| compound | case | method | Mg-N bond length (6 nearest N atoms) [Å] |
|---|---|---|---|
| β-N₄Si₃ | magnesium interstitial (Mgᵢ), defect charge of +2 | PBEsol | 2.39 |